compound  space group  case  functional  remark  result
zinc-blende ZnSe  F-43m  C substituting for Zn, 1 in 16  r²SCAN  -  lattice constant a 5.641 Å; mean distance from the doped site to its 4 nearest neighbours 2.309 Å; change in volume per atom -1.262 %
L12 In<sub>3</sub>Yb  -  -  LDA  4f levels left out  theoretical band gap 0.0 eV
Sr2Rh3PtGa4  P-4m2  Zn substituting for Ga (site 2 of 3), 1 in 16  PET-MAD-S 1.6 (machine-learned potential)  -  substitution energy 0.5 eV
silver thioarsenate  No. 31  Se-for-Ag substitution (site 2 of 2), 1 in 12  HSE06  -  theoretical widest gap near the Fermi level 1.249 eV; theoretical gap between filled and empty levels 1.249 eV; net spin moment of the cell 1 μB; largest spin moment on one atom 0.329 μB
RhCo<sub>3</sub>Y<sub>2</sub>  No. 166  -  r²SCAN  not the ground state  theoretical band gap 0.0 eV
PbZrO3  P21/c  (100) surface, 13.9 Å film  r²SCAN+rVV10  -  electron affinity 2.1 eV
CsAgS3  C2/c  (110) surface, 10.3 Å film  r²SCAN  doubtful: a label or description may not fit the structure that was computed  theoretical smallest direct gap 1.884 eV
SnNi<sub>9</sub>Hf<sub>2</sub>  No. 123  neutral Ni vacancy (site 1 of 4), 48-atom cell  r²SCAN  -  density of states within about 0.4 eV of the Fermi level 0.370 states/eV per atom
Al4PAsSb2  P3m1  (11-20) surface, 4.1 Å film  optB88-vdW  doubtful: it includes the strain energy of another functional's geometry  surface energy 0.6 J/m²
Zn<sub>3</sub>CdTe<sub>4</sub>  No. 160  (11-20) surface plane, 10.9 Å film  HISS  -  ionization energy 6.0 eV
PrSF  No. 129  (100) surface plane, 5.8 Å film  HSEsol  -  magnetic moment 0.4 μB per atom
Sn<sub>5</sub>PbTe<sub>6</sub>  No. 12  -  r²SCAN  -  shortest distance between two atoms 3.164 Å
In<sub>4</sub>Rh<sub>2</sub>IrBa  No. 166  (10-10) surface plane, 6.5 Å film  HSE06  -  work function 3.6 eV
Sn<sub>2</sub>ZnCdRb<sub>4</sub>  No. 12  In-for-Cd substitution, 25% In  SCAN+rVV10  -  theoretical widest gap near the Fermi level 0.237 eV; theoretical gap between filled and empty levels 0.000 eV
double perovskite Ba2ScTaO6  Fm-3m  -  PBEsol  -  formation energy -3.3 eV per atom
α-CuP<sub>2</sub>O<sub>4</sub>H<sub>4</sub>  -  neutral H self-interstitial, 44-atom cell, from the pure elements  rVV10  -  formation energy 0.1 eV